Simulation summary

- Pt$_9$Pd$_2$Sb [P4/mmm, No. 123], palladium-site gold, on 1 of 8 sublattice sites: r2SCAN N(E) within ~0.4 eV of E$_F$ 1.125 states/eV per atom
- Zr$_3$Co$_2$PtAl$_3$ [P$\bar{6}$2m, No. 189], (10$\bar{1}$0)-oriented surface, 12.0 Å thick: MACE-MPA-0 (machine-learned potential) specific surface energy 1.95 J/m²
- GeNb2SiSb2 [P-4m2], neutral Ge interstitial, 24-atom cell, from the pure elements: HSE06 (remark: doubtful: it includes the strain energy of another functional's geometry) ΔE$_f$ 5.41 eV
- Sc$_2$ZnGa [Fm$\bar{3}$m, No. 225], (110)-oriented surface, 11.7 Å thick: WC work function 3.41 eV
- V5Ga3 [I-4m2], (100) surface, 7.3 Å film: PET-OMAD-S (machine-learned potential) specific surface energy 2.20 J/m²
- PrMo$_2$Si$_2$C [P4/mmm, No. 123]: v2-sregTM N(E) within ~0.4 eV of E$_F$ 0.520 states/eV per atom
- AsSe$_2$ [C2/m, No. 12]: DD-RSH-CAM computed largest gap near E$_F$ 0.858 eV, computed HOMO-LUMO gap 0.858 eV
- FeIn$_2$Se$_4$ [I$\bar{4}$2m, No. 121]: PET-OMat-S (machine-learned potential) formation energy from the elements -0.41 eV atom⁻¹
- Sc$_2$FeIn [P4/mmm, No. 123], (110)-oriented surface, 6.7 Å thick: PET-OMat-S (machine-learned potential) specific surface energy 1.33 J/m²
- ScHf3Pt2, (110) film, about 8 Å thick (on the ordered crystal's own axes): r2SCAN work function 3.34 eV
- In$_7$N$_2$PAs$_4$ [Imm2, No. 44], neutral missing indium atom (site 5 of 7), vs. pure elements, 28 atoms/cell: LDA (remark: doubtful: it includes the strain energy of another functional's geometry) ΔE$_f$ 3.63 eV
- DySBr [Pmmn, No. 59], two-dimensional (2D) nanosheet, number of layers: 1: MACE-MPA-0 (machine-learned potential) (remark: doubtful: it includes the strain energy of another functional's geometry) formation energy from the elements -2.13 eV atom⁻¹
- Au$_{10}$ZnAgSb$_2$ [I4/mmm, No. 139]: PBEsol computed energy gap 0.00 eV
- In3Ga3S2Te4 [Cm], Pb substituting for Ga (site 2 of 3), 1 in 9: OFR2 computed largest gap near E$_F$ 0.659 eV, computed HOMO-LUMO gap 0.000 eV
- TaPd$_9$InGa [I4/mmm, No. 139]: HSE06 (remark: doubtful: it includes the strain energy of another functional's geometry) formation energy from the elements -0.65 eV atom⁻¹
- V$_5$RhPt$_4$ [P4/mmm, No. 123]: PBEsol N(E) within ~0.2 eV of E$_F$ 0.777 states/eV per atom
- HfTi$_4$N$_5$ [Immm, No. 71], (010)-oriented surface, 6.4 Å thick: r2SCAN mean NN distance 2.085 Å, film thickness (nucleus to nucleus) 4.471 Å, smallest interatomic separation 1.987 Å
- Ti$_4$Ga$_5$Sn [P4/m, No. 83], (110)-oriented surface, 13.4 Å thick: PBEsol specific surface energy 2.06 J/m²
- KAgF3 [Pm-3m]: PBEsol N(E) within ~0.4 eV of E$_F$ 0.262 states/eV per atom
- TiFe2Al [Fm-3m], (110) surface, 8.1 Å film: PBEsol+DMFT max. long-lived d moment (PM state) 0.910 μ_B, largest unscreened (instantaneous) d-shell local moment 1.942 μ_B, m*/m$_{band}$ 1.818
- Au$_2$AgZn [P4/mmm, No. 123], (110)-oriented surface, 6.3 Å thick: r2SCAN+D3(BJ) specific surface energy 1.33 J/m²
- VTeSe$_4$ [P$\bar{1}$, No. 2], two-dimensional (2D) nanosheet, 2-layer stack: LDA work function 5.07 eV
- PbSnS$_2$ [R$\bar{3}$m, No. 166], neutral lead on the sulfur site (next to 6 Pb), 32-atom simulation cell: r2SCAN mean outward displacement of first-shell atoms from the defect site 0.067 Å, maximum change in position of a host atom 0.203 Å
- PdAu$_{14}$In [Amm2, No. 38], neutral missing gold atom (site 2 of 7), 32-atom simulation cell: r2SCAN mean outward displacement of first-shell atoms from the defect site -0.050 Å, maximum change in position of a host atom 0.093 Å
- IrAl$_3$ [P6$_3$/mmc, No. 194], iridium-site molybdenum, 25% Mo substitution: LDA N(E) within ~0.4 eV of E$_F$ 0.267 states/eV per atom
- TiCo$_2$Al$_2$ [I4mm, No. 107]: r2SCAN volume 12.5 Å^3/atom
- (100) ZnSrBaP2 surface [Cmc2_1, #36], 4.2 Å film: r2SCAN specific surface energy 0.67 J/m²
- Cs$_2$RbAlCl$_6$ [Fm$\bar{3}$m, No. 225]: HSE06 computed largest gap near E$_F$ 5.991 eV, computed HOMO-LUMO gap 5.991 eV
- MgPbS$_2$ [R$\bar{3}$m, No. 166], (11$\bar{2}$0)-oriented surface, 5.8 Å thick: HSE06 valence band maximum below the vacuum level 4.64 eV
- CaMgAl$_4$ [F$\bar{4}$3m, No. 216], aluminum-site cadmium, 3.12% Cd substitution: LDA N(E) within ~0.4 eV of E$_F$ 0.508 states/eV per atom
- SbAsTe$_3$ [Pnma, No. 62]: r2SCAN+D3(BJ)-ATM computed energy gap 0.61 eV
- LaBr$_3$, (0001)-oriented slab, ca. 11 Å thick: LDA valence band maximum below the vacuum level 6.62 eV